Within r2SCAN+D3(BJ), Sn2HfS6 (R-3, rhombohedral) (at 1 GPa) is found to have a lowest optical phonon at the zone centre (negative if imaginary) of 34.61 cm⁻¹.